Computed values

SiBCN glass (H atomic fraction 8%, model stoichiometry Si28B24N54C8H10), reaction Si-N + H2 → Si-H + H-N of one molecule with one Si-N bond, one typical site: 1.75 Å bond, attacked Si with 4 N neighbors, leaving N with 1 B and 2 Si neighbors, angles to the bond 109° and 129° / r²SCAN+rVV10 (remark: the glass is a bond-switching model; this glass's gap and easiest reactions may be those of defects; the attacked bond doesn't fully break) / ZPE correction to the TS energy (relative to the gas-phase molecule and the empty glass) 0.18 eV
PSG with a 1:8 P:Si atomic ratio (modeled as Si32P4O74), reaction P-O + H2 → P-H + H-O of one molecule with one P-O bond, attack on P in one PO4 unit, breaking a representative 1.55 Å bond to the O that bridges 1 P and 1 Si at 145° / r²SCAN+rVV10 (remark: the glass is a bond-switching model; the highest of 2 saddles; the H passes by way of another atom; a higher saddle may lie on the way) / ZPE correction to the TS energy (relative to the gas-phase molecule and the empty glass) 0.12 eV
a-SiCN:H (21 at.% H, Si46N32C26H28), reaction Si-C + HF → Si-F + H-C of one molecule with one Si-C bond, attack at Si in 4-fold C coordination, breaking a typical 1.88 Å bond to C, which has 1 H and 3 Si nearest neighbors and bond angles of 92°, 113° and 137° with that bond / r²SCAN+rVV10 (remark: the glass is a bond-switching model; this glass's gap and easiest reactions may be those of defects; the highest of 2 saddles) / ZPE correction to the TS energy (relative to the gas-phase molecule and the empty glass) -0.01 eV
sp²-hybridized amorphous BN, reaction B-N + NH3 → B-NH2 + H-N of one molecule with one B-N bond, for one 1.48 Å B–N bond chosen for its low-energy transition state, attacked B coordinated by 3 N, leaving N by 3 B, B–N–B angles 102° and 143° to that bond / r²SCAN+rVV10 (remark: the glass is a bond-switching model; the highest of 2 saddles; rough, as the saddle's unstable mode wasn't resolved) / ZPE correction to the TS energy (relative to the gas-phase molecule and the empty glass) 0.12 eV